formula & symmetry & system & functional & remark & result \\
\hline
CuNi & I4$_{1}$/amd & - & PBEsol+DMFT & - & largest screened d-shell local moment in the paramagnetic phase 0.252 μB; largest instantaneous d-electron local moment 0.993 μB; m*/m$_{band}$ 1.954 \\
Ni$_{2}$PtSc$_{3}$ & P4/mmm & (1 1 0) surface, film thickness 9.0 Å & r2SCAN meta-GGA & - & avg. NN distance r$_{NN}$ 2.611 Å; z$_{max}$ − z$_{min}$ of the slab's atomic positions 6.919 Å; minimum distance between any two atoms 2.496 Å \\
Al$_{3}$CuRu & I4mm & (1 1 0) surface, film thickness 6.6 Å & DFT-LDA & doubtful & mean density of states in a window of roughly ±0.2 eV centred on E$_{F}$ 0.383 states/eV per atom \\
Cu3Nb2O8 & P-1 & Ti substituting for Nb, 1 in 4 & r2SCAN+D3(BJ) & not the ground state; doubtful: it includes the strain energy of another functional's geometry & ΔE$_{sub}$ 0.48 eV \\
Nb$_{5}$Ta$_{2}$Ti & I4/mmm & substitutional Zr on the Ti site (ZrTi), on 1 of 4 sublattice sites & r2SCAN+SOC & - & mean density of states in a window of roughly ±0.4 eV centred on E$_{F}$ 1.454 states/eV per atom \\
La3AuS6 & P-1 & - & DFT (PBEsol) & - & VRH shear modulus G 17.95 GPa; VRH Young's modulus 48.75 GPa; Voigt-Reuss-Hill Poisson ratio ν$_{VRH}$ 0.358; aggregate compressional wave velocity V$_{P}$ 3.879 km/s; polycrystalline shear wave velocity 1.824 km/s \\
W2Rh3Zn & P4/mmm & - & PET-MAD-S 1.6 (machine-learned potential) & - & VRH shear modulus G 103.4 GPa; VRH Young's modulus 269.5 GPa; c$_{11}$ 428.5 GPa; c$_{12}$ 94.17 GPa; c$_{13}$ 180.1 GPa; c$_{33}$ 296.8 GPa \\
CSi$_{7}$ & C2/m & (1 0 0) surface, film thickness 11.2 Å & MS-B86bl & - & work function 4.35 eV \\
Ca2MnN3 & P-1 & (001) surface, 17.3 Å film & r2SCAN meta-GGA & - & mean density of states in a window of roughly ±0.2 eV centred on E$_{F}$ 0.169 states/eV per atom; degree of spin polarisation around E$_{F}$ 99.82 %; largest on-site spin moment 0.880 μB \\
Pt$_{2}$W & Immm & (0 1 0) surface, film thickness 9.9 Å & r2SCAN+SOC & - & calculated energy gap 0.00 eV \\
AlPtTa & F$\bar{4}$3m & - & EAM (force field) & without LO-TO splitting & highest phonon wavenumber at q = 0 (without LO–TO splitting) 197 cm-1 \\
Al$_{2}$Ga$_{2}$N$_{3}$P & R3m & (11$\bar{2}$0) surface, film thickness 6.5 Å & DFT (PBEsol) & - & specific surface energy 1.07 J/m^2 \\